First-principles data

DFT-PBE gives the (010) surface plane of CdBiO2Br (space group #11) (6.3 Å film) (remark: doubtful: it includes the strain energy of another functional's geometry) a surface energy of 0.54 J/m2.
DFT-r2SCAN gives the (100) surface of Ag2S (space group P43212) (4.5 Å film) a surface energy of 0.43 J/m2.
DFT-PBEsol gives the (100) surface plane of tetragonal zirconium trialuminide (10.0 Å film) a surface energy of 1.87 J/m2.
DFT-PBEsol gives the (11-20) surface plane of ordered InP0.5Sb0.5 (space group #166) (8.0 Å film) (remark: doubtful: it includes the strain energy of another functional's geometry) a surface energy of 0.58 J/m2.
DFT (LDA) gives the (11-20) surface of Ge3SSeTe (space group P3m1) (4.0 Å film) (remark: doubtful: it includes the strain energy of another functional's geometry) a surface energy of 0.33 J/m2.
DFT-r2SCAN gives the (001) surface plane of SbTe2I (space group #51) (5.7 Å film) (remark: doubtful: it includes the strain energy of another functional's geometry) a surface energy of 0.23 J/m2.
RPBE gives the (10-10) surface plane of hcp zinc (space group #194) (13.7 Å film) (remark: doubtful: it includes the strain energy of another functional's geometry) a surface energy of 0.43 J/m2. In the lab, Zn (P63/mmc) shows a mean surface energy of 0.83 J/m² (at melting point).
DFT-PBE gives the (100) surface plane of ZrTiGe2Si2 (space group #5) (8.7 Å film) (remark: doubtful: it includes the strain energy of another functional's geometry) a surface energy of 1.43 J/m2.
PBE+D3 predicts that the (110) surface plane of zincblende zinc selenide (space group #216) (15.9 Å film) has a surface energy of 0.60 J/m2. In the lab, it shows a surface energy of 0.6 J/m² ((110) face, fracture energy, fracture experiments).
SevenNet-0 (machine-learned potential) gives the (110) surface plane of quaternary Heusler VFeCoAl (space group #216) (4.0 Å film) a surface energy of 2.16 J/m2.
DFT-r2SCAN predicts that the (110) surface plane of tungsten (space group #229) (13.4 Å film) (remark: doubtful: it includes the strain energy of another functional's geometry) has a surface energy of 3.51 J/m2. As measured, W (Im-3m) has a mean surface energy of 2.9 J/m².
DFT-PBEsol gives the (110) surface of CoNi4Al5 (space group P4/mmm) (8.0 Å film) a surface energy of 1.92 J/m2.
MACE-MPA-0 (machine-learned potential) gives the (110) surface plane of RhAl3 (space group #123) (10.1 Å film) a surface energy of 1.27 J/m2.
r²SCAN+D4 predicts that the (100) surface plane of sodium hydrosulfide (space group #11) (11.3 Å film) (remark: doubtful: it includes the strain energy of another functional's geometry) has a surface energy of 0.37 J/m2.
WC gives the (100) surface plane of ZrPtSi2 (space group #31) (6.1 Å film) (remark: doubtful: it includes the strain energy of another functional's geometry) a surface energy of 1.48 J/m2.
EAM (force field) predicts that the (0001) surface plane of WCoAl (space group #151) (4.3 Å film) has a surface energy of 1.47 J/m2.
PET-MAD-S 1.6 (machine-learned potential) predicts that the (100) surface plane of PbCd4Se5 (space group #44) (6.6 Å film) has a surface energy of 0.32 J/m2.
DFT-PBEsol predicts that the (001) surface plane of Ta2HfSi6 (space group #21) (19.9 Å film) has a surface energy of 2.61 J/m2.
PET-MAD-S 1.6 (machine-learned potential) gives the (111) surface plane of AuCu3-type ScIn3 (10.3 Å film) a surface energy of 0.73 J/m2.
PBE+D3(BJ) predicts that the (11-20) surface plane of pilsenite (Bi4Te3) (11.1 Å film) (remark: doubtful: it includes the strain energy of another functional's geometry) has a surface energy of 0.64 J/m2.
DFT-r2SCAN predicts that the (010) surface plane of WTiO4 (space group #65) (13.7 Å film) has a surface energy of 0.95 J/m2.
DFT-r2SCAN predicts that the (100) surface plane of Li2MgZrO4 (space group #119) (4.2 Å film) has a surface energy of 0.93 J/m2.
DFT-PBEsol gives the (110) surface plane of chalcopyrite silver gallium selenide (4.2 Å film) a surface energy of 0.30 J/m2.
DFT-PBEsol gives the (10-11) surface plane of GST124 (space group #166) (7.3 Å film) a surface energy of 0.34 J/m2.
DFT-PBEsol gives the (100) surface of D022 VAl3 (space group I4/mmm) (9.4 Å film) (remark: doubtful: it includes the strain energy of another functional's geometry) a surface energy of 2.08 J/m2.
revPBE gives the (010) surface plane of tungsten diphosphide (space group #36) (5.6 Å film) (remark: doubtful: it includes the strain energy of another functional's geometry) a surface energy of 1.26 J/m2.
PET-OMat-S (machine-learned potential) predicts that the (100) surface plane of TaRuN (space group #129) (6.0 Å film) has a surface energy of 2.56 J/m2.
PET-OMat-S (machine-learned potential) predicts that the (100) surface plane of PdNiGe2 (space group #31) (3.5 Å film) has a surface energy of 0.93 J/m2.
DFT (LDA) gives the (0001) surface of Mn3Ir (space group P63/mmc) (4.0 Å film) (remark: doubtful) a surface energy of 3.10 J/m2.
DFT-PBEsol gives the (001) surface plane of AuAl (space group #62) (12.5 Å film) a surface energy of 1.36 J/m2.
DFT-r2SCAN gives the (100) surface of LaNi2Ge2 (space group I4/mmm) (4.2 Å film) a surface energy of 1.31 J/m2.
DFT-r2SCAN predicts that the (001) surface plane of WMo2 (space group #63) (6.7 Å film) (remark: doubtful: it includes the strain energy of another functional's geometry) has a surface energy of 3.27 J/m2.